Calculated properties

| crystal | symmetry | system | theory | remark | result |
|---|---|---|---|---|---|
| single chromium adatom at the B-type step edge, with its triangular microfacet, on silver (111) | - | - | DFT (PBEsol) | - | E_step − E_terrace (adatom at the lower step edge) -0.659 eV |
| beta-gallium(III) oxide | C2/m, #12 | osmium-on-gallium substitution (OsGa), charge +2, spin 3/2, on the Ga site with 6 O at a mean 2.00 Å, about Cs symmetry, nucleus: Ga with 4 O at 1.81 to 1.90 Å, 3.41 Å from the atom with the most spin, mean of 2 alike | PBEsol on HSE06 geometries | - | C_Q(⁶⁹Ga) 26.1 MHz; Voronoi atomic spin population ρ 0.010 electrons |
| H_ad–Co_Mo complex, free-standing 2H-phase MoS₂ single layer | - | - | r2SCAN+rVV10 | - | favored charge state with the Fermi energy at the gap centre 0.00 e |
| MgZnSe2 | P-4m2 | Hf on Zn's site, an ordered alloy | hybrid DFT (HSE06) | - | emission FWHM at 300 K for hole capture in charge state +1 0.36 eV |
| S adatom on Rh(110) | - | - | transition-state theory on PBEsol | the same calculation in r2SCAN+rVV10 missed its lab check on barriers | adatom hop rate per path along the second-easiest diffusion direction at 25 °C 0.16 s⁻¹; adatom hop rate per path along the second-easiest diffusion direction at 100 °C 65 s⁻¹; adatom hop rate per path along the second-easiest diffusion direction at 250 °C 61000 s⁻¹; adatom hop rate per path along the second-easiest diffusion direction at 400 °C 2.7e+06 s⁻¹ |
| clean Ge(001)-2×1 | - | reaction Si(SiH3)4(g) → Si(SiH3)3* + SiH3* (dissociative adsorption; the two halves go to facing atoms of two dimer rows) at whichever two nearby dimer atoms give the lowest path (bare Ge and bare Ge), 2.56 nm² cell | HSE06-D3(BJ)//r2SCAN+rVV10 | r2SCAN+rVV10 missed its lab check on barriers | activation energy from the adsorbed state 0.92 eV; energy of the transition state above the separated reactants -0.45 eV; reverse activation barrier E_a(rev) 1.94 eV; effective energy barrier (largest climb from any state to any later state on the path) 0.92 eV |
| gas-phase ligand exchange Rh(EtCp)(chd) + Al(CH3)3 → Rh(CH3)(chd) + Al(EtCp)(CH3)2 | - | chd: 1,3-cyclohexadiene | transition-state theory with Eckart tunneling on r2SCAN-D4//ωB97X-D3(BJ) | not checked against measurements; in ωB97M-V at 300 °C it's limited by the products' separation, so only an upper bound | log10 of the high-pressure-limit rate constant (cm³ molecule⁻¹ s⁻¹) at 100 °C -33.6; log10 of the high-pressure-limit rate constant (cm³ molecule⁻¹ s⁻¹) at 200 °C -28.1; log10 of the high-pressure-limit rate constant (cm³ molecule⁻¹ s⁻¹) at 300 °C -24.6; log10 of the high-pressure-limit rate constant (cm³ molecule⁻¹ s⁻¹) at 400 °C -22.0 |
| C₂H₆ precursor or reactant on an unpassivated monoclinic HfO₂(001) surface | - | molecular adsorbate, areal density 0.95 nm⁻² | HSE06-D3//r2SCAN+rVV10 | the surface is metastable, as it has a lower form | ΔE_ads (negative means binding) -0.39 eV |
| Re (rhenium) | P6₃/mmc, #194 | solute Mg atoms | PBEsol on r2SCAN geometries | the same calculation in r2SCAN missed its lab check on differences between solutes | Q_vac (equilibrium, from the most stable site) 5.00 eV |
| SiH3(NMe2) adsorbed on bare tetragonal SrTiO3(001), TiO2-ended | - | molecular adsorbate, areal density 0.83 nm⁻² | r2SCAN+rVV10 | not checked against measurements; the real surface's reconstruction is left out | ΔE_ads (negative means binding) -2.29 eV |
| one hydrogen atom on suspended monolayer 1H-WSe₂ with a single top-side selenium vacancy | - | - | transition-state theory on rev-vdW-DF2 on r2SCAN+rVV10 geometries | not checked against measurements; the highest hop lies on one face, not in the crossing; rough, by a factor of ten or more; no tunnelling | log₁₀ of the TST rate in s⁻¹ for crossing the sheet, starting where a guest arriving from above lands, 25 °C -26.4; log₁₀ of the TST rate in s⁻¹ for crossing the sheet, starting where a guest arriving from above lands, 400 °C -4.3 |
| heavily doped InGaZnO₄ (R3m) in which 3.1×10²¹ boron atoms per cm³ replace 25% of the zinc atoms | - | Ga and Zn on separate crystal planes, periodically arranged neutral dopants, cell fixed to the undoped r2SCAN one, site point group m, spin-orbit interaction omitted | HSE06 on r2SCAN geometries | not checked against measurements | calculated bandgap of the undoped material 2.996 eV |